Task: estimate the rev-vdW-DF2 result for AlMe3 adsorbed on bare Ag(111) (coverage 0.87 per nm², intact).
Answer: shortest Al_ads–Ag_surf bond distance 3.00 Å